compound, space group, system, functional, remark, result
wurtzite ZnS with Ca on 4.17% of the cation sites, -, "stress-free, one quasi-random Zn46Ca2S48 cell, single domain", LDA, not checked against measurements, piezoelectric coefficient e33 0.32 C m⁻²; piezoelectric coefficient e31 -0.20 C m⁻²; piezoelectric coefficient e15 -0.13 C m⁻²; effective e31 of a clamped film -0.32 C m⁻²
Pb2ZrTiO6, R3m, "Rh on Pb's site, on the 3a site with 9 O neighbours at a mean 2.77 Å", DD-RSH-CAM, -, ZPL energy for hole capture by the -1 charge state 2.36 eV; reorganization energy for hole capture by the q = -1 defect 0.81 eV; mean phonon energy Eph for capture of a hole by the -1 charge state 47 meV; classical NMP hole-capture barrier (initial charge state -1) 0.75 eV; PL band maximum ħω_max for radiative capture of a VBM hole in charge state -1 1.55 eV; emission bandwidth at 300 K for hole capture by a center of charge -1 0.54 eV
"rearranged form of amorphous HfO2 with F, then modified (added HF: 1.7 per nm²)", -, "recoil ejection of HfF5 from the surface, HfF5 with its shared ligands kicked outward normal to the surface, its Hf bonded to 1 surface O atoms and its F atoms making 4 bonds to surface Hf, Hf 1.84 Å under the uppermost atom, 1.19 nm², 0 K", r2SCAN+rVV10 on r2SCAN geometries, not checked against measurements; a learned potential made the glass, "unrelaxed binding energy of HfF5 (cost of removal as a neutral unit, all atoms fixed) 14.66 eV"
tetragonal SrTiO3, -, "Ti-site Ir, net spin moment: 2 μB for charge +1, 1 μB for charge 0", HSE06, "the carrier changes its orbital on the way; depends on the cell's size; may include a distortion of the host itself; such barriers missed their lab check, and real ones can be far lower", "Eb (Marcus), electron capture, q = +1 0.20 eV; Marcus activation energy for hole capture by the defect in charge state 0 0.16 eV"
amorphous In-Ga oxide (In:Ga = 1:5), -, "O atom (of a hydroxyl; neighbours Ga at 2.10 Å (which has 6 O), In at 2.13 Å (6 O), In at 2.33 Å (5 O); H at 0.980 Å; 0.98 Å from the defect) at interstitial H (charge +1; as a hydroxyl; nearest metals Ga at 2.3 Å, In at 2.4 Å, Ga at 2.5 Å, In at 2.7 Å and Ga at 2.8 Å)", HSE06 ΔSCF on r2SCAN geometries, "a learned potential made the glass; without the cell's charged background, about 0.2 eV higher per unit of positive charge", O 1s BE shift vs. mean O BE of the defect-free film 1.27 eV
(CH3)2NNH2* → CH3N(CH2)NH2* + H* on Ru(0001) at a p-cymene precoverage of 0.6 nm⁻², -, "1.59 nm² cell, cymene: p-cymene", harmonic transition-state theory on r2SCAN+rVV10//rev-vdW-DF2, "the same calculation in rev-vdW-DF2 missed its lab check on clean surfaces' barriers; may be too fast, as any rise to the separated fragments isn't counted", "log10(k1/s⁻¹), forward step, T = 200 °C 7.4; log10(k1/s⁻¹), forward step, T = 300 °C 8.4; log10(k1/s⁻¹), forward step, T = 400 °C 9.0"
W(001)/Hf0.5Zr0.5O2/W(001) heterostructure with Hf0.5Zr0.5O2 in the orthorhombic phase, -, Zr atom (bonded to 5 O at 2.03 to 2.33 Å and 1 H at 2.11 Å; bonded to the added H; 3.0 Å into the orthorhombic Hf0.5Zr0.5O2 from the electrode's outer plane that the polarization points away from) at interstitial H (1.5 Å into the orthorhombic Hf0.5Zr0.5O2 from the electrode's outer plane that the polarization points away from) in a stack, r²SCAN, one small model of the interface, zirconium net charge from Bader partitioning of the ground-state density 2.40 e; number of screening electrons drawn onto the core-hole atom in states within roughly 1 eV of the Fermi energy 0.92
"aqueous conversion of [Hg(C3H4N2)2(H2O)2]²⁺ (distorted seesaw, singlet, ligand bound by 2 ring N, protonated at ring N ×2) to [Hg(C3H4N2)2]²⁺ (linear, singlet, ligand bound by 2 ring N, protonated at ring N ×2)", -, "balanced by liquid water; ligand, in any protonation state: pyrazole", PBE0-D3(BJ)/SMD//B3LYP-D4 with no outer waters, not checked against measurements, ΔG⦵ at 25 °C 7.6 kJ/mol
amorphous In-Zn oxide (In:Zn = 1:2), -, "O atom (bonded to 1 In and 3 Zn; 3.44 Å from the defect) at an O vacancy holding two H (charge +2; as one H on metal and a hydroxyl; the missing O was bonded to 2 In and 2 Zn; nearest metals Zn at 1.9 Å, In at 2.4 Å, Zn at 2.7 Å, In at 2.7 Å and Zn at 3.1 Å)", LAK on r2SCAN geometries, such values missed their lab check; a learned potential made the glass, electric quadrupole coupling constant C_Q of the O-17 nucleus -1.04 MHz
Li at the coincidence-site interface formed by joining Cu(111) to Ru(0001), -, "1 solute per 0.72 nm², 13:12 surface unit cell match, twist angle 16.1°, Ru strain -2.7% and -2.7%", r²SCAN, "this method missed its lab check; an idealized interface, with no sites tried inside the Ru; the conductor would break within itself first", "Rice-Wang ΔW_sep per solute, solute retained on the cleaved Cu surface (< 0 embrittling) -0.65 eV; ΔW_sep per unit area, solute staying with the Cu slab on separation -0.14 J/m²"
diffusion of the interstitial B along the coincidence interface of tetragonal MoSi2(110) with Ti-terminated TiN(111), -, "4:9 heterointerface supercell, azimuthal angle 0.1°, misfit strain of 0.9% and 0.6% accommodated in TiN", RPBE, the same calculation in r2SCAN missed its lab check; an idealized interface, "activation energy for migration along [-111] 2.30 eV; in-plane migration barrier perpendicular to [-111] 2.30 eV; excess migration barrier over bulk for the easiest direction 0.51 eV; migration barrier in the easiest direction minus the bulk's, plus the segregation energy -0.97 eV"
yttrium- and hydrogen-doped tetragonal ZrO2 (space group P42/nmc) with Y on 6.25% of the cation sites and H on 3.12% of the anion sites, -, "unstressed, disorder represented by a single Zr30Y2O62H2 quasirandom cell", r2SCAN+rVV10, -, CN_eff(Y) 7.7; mean bond length at Y sites 2.300 Å; CN_eff(Zr) 6.7; mean bond length at Zr sites 2.154 Å; CN_eff(O) 3.4; mean bond length at O sites 2.162 Å